HSE06 gives NaCuZrS₃ (space group Cmcm) a magnetic moment of 0.00 μB/atom.

rev-vdW-DF2 predicts that Te₂Br (space group P1̄) has a magnetic moment of 0.00 μB/atom.

r²SCAN+rVV10 gives Cs₂SnO₂F₂ (space group I4/mmm) a magnetic moment of 0.00 μB/atom.

PBEsol predicts that Co3SbN (space group Fd-3m) (remark: the magnetic order is undecided) has a magnetic moment of 0.09 μB/atom.